crystal & symmetry & case & theory & remark & result \\
\hline
Ta30Al45N25 (amorphous) & - & melt-quenched & DFT-PBEsol & a learned potential made the glass & smallest distance between two nitrogen atoms 2.51 Å; shortest d(N–Ta) 1.97 Å; shortest d(N–Al) 1.81 Å; smallest distance between two tantalum atoms 2.60 Å; shortest d(Ta–Al) 2.59 Å; smallest distance between two aluminum atoms 2.50 Å \\
AlIr & Pm-3m & randomly distributed N interstitials, 2.8 per 100 lattice sites, begun on the site that a DFT search chose & DFT-PBEsol & the interstitials may not be on their most stable site; many interstitials left their starting site & closest N···N contact 2.50 Å; minimum interatomic distance r_min for N-Al pairs 1.79 Å; minimum interatomic distance r_min for N-Ir pairs 1.96 Å; closest Al···Al contact 2.79 Å; minimum interatomic distance r_min for Al-Ir pairs 2.37 Å; closest Ir···Ir contact 2.71 Å \\